We ran r²SCAN+rVV10 on the reaction O-SiH(NMe2)(OH)* + H2O → O-SiH(OH)2* + HNMe2 (co-reactant's ligand exchange; following O-H* + SiH(NMe2)3 → O-SiH(NMe2)2* + HNMe2 and then O-SiH(NMe2)2* + H2O → O-SiH(NMe2)(OH)* + HNMe2; the grafted Si is bonded to one O of the surface) on α-cristobalite SiO2(101) slab with 4.9 single Si–OH groups per square nanometer of surface (1.63 nm² cell) (remark: charges from the smooth valence density) and found that its Bader charge of the reacting Si atom at the transition state is 3.04 e and its Bader charge of the reacting N atom at the transition state is -1.40 e.